DFT results

We ran r2SCAN+rVV10 on a Fd-3m PrPt2(110)/Fm-3m Li3Sb(110) stack, lattice match 3 (remark: this method failed a lab check: work of separation) and found that its work of separation is 1.85 J/m².
We ran r2SCAN+rVV10 on a Pnma Nb2C(100)/R-3m Bi(01-12) stack and found that its work of separation is 2.22 J/m², its shortest distance across is 2.59 Å and its contact potential is -0.541 eV.
When a P4mm PbTiO3(100)/I-42d MgGeP2(001) stack is calculated with r2SCAN+rVV10, the work of separation is 1.13 J/m², the shortest distance across is 1.94 Å and the interface dipole is -0.727 eV.
When a Fm-3m KBr(110)/Pm-3m CsPbCl3(110) stack is calculated with r2SCAN+rVV10, the work of separation is 0.332 J/m², the shortest distance across is 3.05 Å and the interface dipole is -0.541 eV.
We ran r2SCAN+rVV10 on a P-3m1 Ge2As2Te5(0001)/Fm-3m CaO(100) stack and found that its work of separation is 0.375 J/m², its shortest distance across is 3.36 Å and its interface dipole is 0.356 eV.
When a Fm-3m Au(111)/R-3m B6As(0001) stack is calculated with r2SCAN+rVV10 (remark: this method failed a lab check: work of separation), the work of separation is 2.78 J/m².
We ran r2SCAN+rVV10 on P63/mmc MoS2(0001) on P63mc CdS(0001)A and found that its work of separation is 0.357 J/m², its shortest distance across is 3.11 Å and its interface dipole is -0.227 eV.
We ran r2SCAN+rVV10 on a P6_3mc PbI2(0001) [4H polytype]/P6_3/mmc BN(0001) stack and found that its work of separation is 0.239 J/m², its shortest distance across is 3.59 Å and its interface dipole is 0.154 eV.
When a R-3m Bi3Se4(0001)/Fm-3m BaF2(111) stack, lattice match 2 is calculated with r2SCAN+rVV10 (remark: this method failed a lab check: work of separation), the work of separation is 0.215 J/m².
When a Fm-3m KF(100)/I4_1/a SrWO4(001) stack is calculated with r2SCAN+rVV10, the work of separation is 0.553 J/m², the shortest distance across is 2.49 Å and the interface dipole is -1.50 eV.
We ran r2SCAN+rVV10 on a Fm-3m MgO(100)/I4/mmm Ba2ZrO4(001) stack and found that its work of separation is 0.810 J/m², its shortest distance across is 2.15 Å and its interface dipole is 1.67 eV.
We ran r2SCAN+rVV10 on P21/c MoO2(100) on R-3 CaPtF6(01-12) (remark: this method failed a lab check: work of separation) and found that its work of separation is 1.22 J/m².
When a Fm-3m MgO(100)/Pnma BiCuS2(001) stack is calculated with r2SCAN+rVV10, the work of separation is 0.368 J/m², the shortest distance across is 2.70 Å and the interface dipole is -0.0904 eV.
When a P4/nmm BiOCl(001)/R-3m CdCN2(01-12) stack is calculated with r2SCAN+rVV10, the work of separation is 0.284 J/m², the shortest distance across is 3.08 Å and the interface dipole is -0.208 eV.
We ran r2SCAN+rVV10 on a P-3m1 CaI2(0001)/R-3m Ca2AsI(0001) stack and found that its work of separation is 0.116 J/m², its shortest distance across is 4.06 Å and its interface dipole is 0.00193 eV.
When Fm-3m NaBr(100) on I4/mmm Sr4As2O(001) is calculated with r2SCAN+rVV10, the work of separation is 0.381 J/m², the shortest distance across is 3.05 Å and the interface dipole is 0.0831 eV.
We ran r2SCAN+rVV10 on a Cmcm Nb2B3(010)/Pm-3m KTaO3(110) stack (remark: this method failed a lab check: work of separation) and found that its work of separation is 1.90 J/m².
When a Fm-3m LaMg3(110)/P6_3mc AlN(11-20) stack is calculated with r2SCAN+rVV10 (remark: this method failed a lab check: work of separation), the work of separation is 1.77 J/m².
We ran r2SCAN+rVV10 on corundum-structured In2O3(01−12) covered by Ir(001) (remark: this method failed a lab check: a work of adhesion's change between two substrates) and found that its work of separation is 2.26 J/m², its work of adhesion (at most twice the metal's surface energy) is 2.26 J/m² and its contact angle is 111 degrees.
We ran r2SCAN+rVV10 on a R-3m CdCl2(0001)/F-43m ZnS(111)A stack and found that its work of separation is 0.297 J/m², its shortest distance across is 2.98 Å and its interface dipole is -0.483 eV.
We ran r2SCAN+rVV10 on P-3m1 MgCl2(0001) on P63/mmc MoSe2(0001) and found that its work of separation is 0.210 J/m², its shortest distance across is 3.52 Å and its interface dipole is -0.0510 eV.
When a Pm-3m SrTiO3(100)/Fm-3m BaS(100) stack is calculated with r2SCAN+rVV10, the work of separation is 0.752 J/m², the shortest distance across is 2.48 Å and the interface dipole is 0.678 eV.
We ran r2SCAN+rVV10 on NaTaO3(120) covered by Mo(110) (remark: this method failed a lab check: a work of adhesion's change between two substrates) and found that its work of separation is 1.63 J/m², its work of adhesion (at most twice the metal's surface energy) is 1.63 J/m² and its contact angle is 121 degrees.
When Fm-3m Pt(100) on F-43m AlAs(100), fit 2 is calculated with r2SCAN+rVV10 (remark: this method failed a lab check: work of separation), the work of separation is 3.99 J/m².
We ran r2SCAN+rVV10 on a F-43m ZnSe(111)B/P-3m1 La2O3(0001) stack, lattice match 2 and found that its work of separation is 0.998 J/m², its shortest distance across is 1.86 Å and its interface dipole is 0.460 eV.
We ran r2SCAN+rVV10 on Ag(111) on Ti-ended Ti2AlC(0001) (211 MAX structure) and found that its work of separation is 3.39 J/m², its work of adhesion (at most twice the metal's surface energy) is 2.48 J/m², its contact angle is 0 degrees and its spacing is 2.42 Å.
We ran r2SCAN+rVV10 on P63mc BeO(11-20) on R-3m Cs2O(0001) and found that its work of separation is 0.230 J/m², its shortest distance across is 3.33 Å and its interface dipole is 0.288 eV.
We ran r2SCAN+rVV10 on an I4/mmm SnF4(001)/F-43m CdS(110) stack, lattice match 2 and found that its work of separation is 0.338 J/m², its shortest distance across is 2.43 Å and its interface dipole is 0.572 eV.
We ran r2SCAN+rVV10 on a Pm-3m KMgF3(100)/I4/mcm SrS2(100) stack, lattice match 2 and found that its work of separation is 0.665 J/m², its shortest distance across is 2.46 Å and its interface dipole is -1.34 eV.
When a R-3m CdCl2(0001)/Immm K2PtS2(011) stack is calculated with r2SCAN+rVV10, the work of separation is 0.267 J/m², the shortest distance across is 3.17 Å and the interface dipole is 1.11 eV.
We ran r2SCAN+rVV10 on ScPO4(100) covered by Cr(110) (remark: this method failed a lab check: a work of adhesion's change between two substrates) and found that its work of separation is 1.07 J/m², its work of adhesion (at most twice the metal's surface energy) is 1.07 J/m² and its contact angle is 131 degrees.
We ran r2SCAN+rVV10 on a Fm-3m Li2Se(110)/Fm-3m Li2S(110) stack, lattice match 3 and found that its work of separation is 1.32 J/m², its shortest distance across is 2.46 Å and its interface dipole is 0.313 eV.